compound; space group; system; functional; result
SnSi5Ge6; Pm; B substituting for Si (site 4 of 5), 1 in 10; r²SCAN; energy of substitution 1.02 eV
ZrWSi; P31m; neutral Si vacancy (next to 3 W and 6 Zr), 27-atom cell; GGA-PBEsol; density of electronic states g(E) within roughly 0.4 eV on either side of the Fermi level 0.741 states/eV per atom